Sc$_3$Zr$_2$N$_4$(10$\bar{1}$1) in R$\bar{3}$m, slab thickness = 11.0 Å; r2SCAN+SOC (remark: doubtful: it includes the strain energy of another functional's geometry); surface energy γ: 2.68 J/m²